{"formula": "MgInCrO4", "sg": "Imma", "xc": "r2SCAN", "highest magnetic moment on any atom [Bohr magnetons]": 2.45, "magnetization [T]": 0.00, "FM stabilisation energy against the most favourable competing order [meV per magnetic atom]": -11}
{"formula": "Y2MnOs3", "sg": "P63/mmc", "xc": "r2SCAN", "highest magnetic moment on any atom [Bohr magnetons]": 3.40, "magnetization [T]": 0.00, "Fermi-level spin polarization magnitude [%]": 0.00, "FM stabilisation energy against the most favourable competing order [meV per magnetic atom]": -60}
{"formula": "Ni21Ga2B6", "sg": "Fm-3m", "xc": "r2SCAN", "remark": "the magnetic order is undecided", "highest magnetic moment on any atom [Bohr magnetons]": 0.70, "magnetization [T]": 0.08, "Fermi-level spin polarization magnitude [%]": 34, "FM stabilisation energy against the most favourable competing order [meV per magnetic atom]": 16}
{"formula": "Y2AgAl3", "sg": "Cm", "xc": "r2SCAN", "highest magnetic moment on any atom [Bohr magnetons]": 0.11, "magnetization [T]": 0.05, "Fermi-level spin polarization magnitude [%]": 25, "FM stabilisation energy against the most favourable competing order [meV per magnetic atom]": 7}
{"formula": "calcite-type FeBO3", "sg": "R-3c", "xc": "r2SCAN", "highest magnetic moment on any atom [Bohr magnetons]": 3.94, "magnetization [T]": 0.00, "FM stabilisation energy against the most favourable competing order [meV per magnetic atom]": -165, "experimental value": "ordered moment = 4.7 μB (for Fe, 77 K), saturation magnetisation = 0.0115 T (300 K)"}
{"formula": "NiIn31Te16S32", "sg": "Cm", "xc": "r2SCAN+rVV10", "remark": "the magnetic order is undecided", "highest magnetic moment on any atom [Bohr magnetons]": 1.46, "magnetization [T]": 0.01, "FM stabilisation energy against the most favourable competing order [meV per magnetic atom]": -1}
{"formula": "Ba8PbNi7F32", "sg": "P1", "xc": "r2SCAN+U", "remark": "the magnetic order is undecided", "highest magnetic moment on any atom [Bohr magnetons]": 1.74, "magnetization [T]": 0.03, "FM stabilisation energy against the most favourable competing order [meV per magnetic atom]": -23}
{"formula": "La3PdSb2", "sg": "Pnma", "xc": "r2SCAN", "remark": "the magnetic order is undecided", "highest magnetic moment on any atom [Bohr magnetons]": 0.19, "magnetization [T]": 0.10, "Fermi-level spin polarization magnitude [%]": 8, "FM stabilisation energy against the most favourable competing order [meV per magnetic atom]": 0.0}
{"formula": "U2ScNi9", "sg": "R3m", "xc": "r2SCAN", "highest magnetic moment on any atom [Bohr magnetons]": 1.57, "magnetization [T]": 0.00, "Fermi-level spin polarization magnitude [%]": 0.00}
{"formula": "Sr4Ti3IrO12", "sg": "P4/m", "xc": "HSE06", "highest magnetic moment on any atom [Bohr magnetons]": 0.45, "magnetization [T]": 0.00, "FM stabilisation energy against the most favourable competing order [meV per magnetic atom]": -61}
{"formula": "Ca3NiV12O32", "sg": "C2/m", "xc": "r2SCAN+U", "remark": "the magnetic order is undecided", "highest magnetic moment on any atom [Bohr magnetons]": 1.72, "magnetization [T]": 0.04, "FM stabilisation energy against the most favourable competing order [meV per magnetic atom]": -3}
{"formula": "Gd7Pt2Te2", "sg": "Imm2", "xc": "r2SCAN+rVV10", "remark": "the magnetic order is undecided", "highest magnetic moment on any atom [Bohr magnetons]": 7.49, "magnetization [T]": 0.00, "Fermi-level spin polarization magnitude [%]": 0.00, "FM stabilisation energy against the most favourable competing order [meV per magnetic atom]": -3}
{"formula": "CrSbF10", "sg": "P21/c", "xc": "r2SCAN+U", "remark": "the magnetic order is undecided", "highest magnetic moment on any atom [Bohr magnetons]": 0.83, "magnetization [T]": 0.07, "FM stabilisation energy against the most favourable competing order [meV per magnetic atom]": 0.0}
{"formula": "LiNiNbO4", "sg": "P4322", "xc": "r2SCAN+U", "highest magnetic moment on any atom [Bohr magnetons]": 1.68, "magnetization [T]": 0.00, "FM stabilisation energy against the most favourable competing order [meV per magnetic atom]": -2}
{"formula": "HfCoZn", "sg": "Imma", "xc": "r2SCAN", "highest magnetic moment on any atom [Bohr magnetons]": 1.54, "magnetization [T]": 0.22, "Fermi-level spin polarization magnitude [%]": 0.00, "FM stabilisation energy against the most favourable competing order [meV per magnetic atom]": 48}
{"formula": "NdCo4Sn6", "sg": "I-42m", "xc": "r2SCAN+rVV10", "remark": "4f moments left out", "highest magnetic moment on any atom [Bohr magnetons]": 0.58, "magnetization [T]": 0.11, "Fermi-level spin polarization magnitude [%]": 15, "FM stabilisation energy against the most favourable competing order [meV per magnetic atom]": 11}